Calculated properties

According to ωB97X-D3(BJ), the gas-phase reaction HfHI<sub>3</sub> + H<sub>2</sub> → HfH<sub>2</sub>I<sub>2</sub> + HI has a distance between the Hf and I atoms of the reacting bond in the first reactant of 2.64 angstrom, a Mayer bond order of the first reactant's reacting hafnium–iodine bond of 1.23, a first reactant's Hirshfeld charge on hafnium of 0.46 e, a hydrogen-hydrogen internuclear separation in the reacting bond of the second reactant of 0.76 angstrom and a Mayer bond order of the reacting H–H bond in the second reactant of 1.00.
At the ωB97X-D3(BJ) level, the HfI<sub>4</sub> + H<sub>2</sub>O<sub>2</sub> → Hf(OOH)I<sub>3</sub> + HI protolysis transition state in the gas phase (on the singlet potential energy surface) shows a Hf-I distance (breaking bond) of 3.02 angstrom, a Mayer bond index of the breaking Hf···I bond of 0.47, a H-O distance (breaking bond) of 1.50 angstrom, a Mayer bond index of the breaking H···O bond of 0.19, a forming Hf–O bond length of 2.13 angstrom and a Mayer bond order of the forming Hf-O bond of 0.97.
According to ωB97X-D3(BJ), an intermediate of the gas-phase ligand exchange HfI4 + TiCl4 → HfClI3 + TiCl3I (singlet, with both the old and the new bonds) has a scissile Hf–I bond distance of 2.85 angstrom, a Hf-I MBO (bond broken on reaction) of 0.61, a scissile Ti–Cl bond distance of 2.49 angstrom, a Ti-Cl MBO (bond broken on reaction) of 0.57, a hafnium–chlorine distance for the bond that the reaction forms of 2.51 angstrom and a Hf-Cl MBO (bond formed on reaction) of 0.61.
According to ωB97X-D3(BJ), the gas-phase reaction HfH<sub>3</sub>I + H<sub>2</sub> → HfH<sub>4</sub> + HI has a distance between the Hf and I atoms of the reacting bond in the first reactant of 2.66 angstrom, a Mayer bond order of the first reactant's reacting hafnium–iodine bond of 1.17, a first reactant's Hirshfeld charge on hafnium of 0.66 e, a hydrogen-hydrogen internuclear separation in the reacting bond of the second reactant of 0.76 angstrom and a Mayer bond order of the reacting H–H bond in the second reactant of 1.00.
According to ωB97X-D3(BJ), the gas-phase complex formed between HfI₄ and (CH₃)₂NNH₂ before protolysis releases HI and leaves Hf(CH₃N(CH₃)NH)I3 (multiplicity = 1) has a scissile Hf–I bond distance of 2.75 angstrom, a Hf-I MBO (bond broken on reaction) of 0.98, a scissile H–N bond distance of 1.02 angstrom, a H-N MBO (bond broken on reaction) of 0.94, a hafnium–nitrogen distance for the bond that the reaction forms of 2.35 angstrom and a Hf-N MBO (bond formed on reaction) of 0.73.